- formation of the ZrCl3(AsH3)⁺/Cl⁻ ion pair in electron collisions with free ZrCl4(AsH3) molecules: B2GP-PLYP-D3(BJ)//ωB97X-D3(BJ) (remark: not checked against measurements) thermodynamic threshold energy at 0 K 7.66 eV
- silicon (100) surface in the 2×1 reconstruction with one chlorine atom bonded to each dimer atom, F atom (bonded to Si of the surface; F-surface Si 1.64 Å) of reacted F2 (split into 2 × F (on Si)), θ = 0.85 nm⁻²: r²SCAN on r²SCAN+rVV10 geometries (remark: other products may be lower) ground-state partial charge on F from Bader analysis -0.91 e, net Bader charge of the core-ionized fluorine atom, core-hole charge included -0.13 e, Bader electrons gained by the adsorbate upon core-hole creation (overestimates the charge transfer) 0.21
- aqueous reaction H3PO4 + H6N2O2Si2 (SMILES O[Si]1(O)N[SiH2]N1) → Si(OH)2(NHSiH2NH2)(OP(O)(OH)2), in pure water, 1 M undissociated molecules, continuum solvation only: ωB97M-V/C-PCM//B3LYP-D4 (remark: checked against only a few measurements) ΔG at 25 °C -112.8 kJ mol⁻¹
- β-ZrF4(100), reaction Zr(Me2amd)* + 3 F* → Zr vacancy + ZrF3(Me2amd)(g) (Me2amd = N,N'-dimethylacetamidinate) at a top Zr atom (originally bonded to 6 F), 1.54 nm² cell: HSE06-D3(BJ)//r²SCAN+rVV10 (remark: not checked against measurements) energy required for desorption of the etch product 3.73 eV
- short-circuited metal-insulator-metal stack (metal: Pt(111), insulator: wurtzite Al0.67Sc0.33N(0001)), thickness 12 cation planes, cation-ordered alloy (zigzag chains of the less abundant cation), fcc-Pt strained in plane to the ferroelectric, atomically sharp interfaces, monodomain: r²SCAN+rVV10 (remark: this method missed its lab check; includes any change in the interface's bonding) change in electron Schottky barrier height on polarization reversal (P away from minus toward the electrode) -0.33 eV, change in electron barrier height on polarisation reversal (away from the electrode minus towards it, rescaled to a thick film) -0.32 eV, λ_eff -0.013 Å
- ferroelectric orthorhombic HfO2, defect pair of a C atom occupying an O lattice site and H at an interstitial site, ground-state configuration in each charge state: DFT-HSE06 (remark: not checked against measurements) thermodynamic transition level ε(-1/-3) relative to the valence band maximum at a hydrostatic volumetric strain of -1.5% 5.002 eV, thermodynamic transition level ε(-1/-3) relative to the valence band maximum at a hydrostatic volumetric strain of +1.5% 4.904 eV, ε(-1/-3) − E_VBM at -2% biaxial (001) strain 4.943 eV, ε(-1/-3) − E_VBM at +2% biaxial (001) strain 4.891 eV, thermodynamic transition level ε(-1/-3) relative to the valence band maximum, uniaxial stress along [100] giving -1% strain 4.929 eV, thermodynamic transition level ε(-1/-3) relative to the valence band maximum, uniaxial stress along [100] giving +1% strain 4.972 eV
- Cl dopant at the O site of amorphous In-Zn-O with cation ratio In:Zn = 1:1, O site with Zn–O = 1.95 Å and In–O = 2.05, 2.11 Å before defect formation, EF = E_CBM, chemical potentials from ½Cl2 and ½O2: DFT-r2SCAN (remark: a learned potential made the glass; not checked against measurements; one site in one model; includes a lasting rearrangement of the glass) E_form, charge state +1 1.10 eV
- reaction Ru(acac)3* → Ru(CH3C(O)CHC(CH2)O)(acac)2* + H* on Ru(0001) precovered with 5.0 H per nm², 1.59 nm² cell, acac: acetylacetonate: RPBE//rev-vdW-DF2 (remark: the search may have missed a lower arrangement of the layer) change in transition-state energy from the clean surface, with both energies relative to the gas 0.32 eV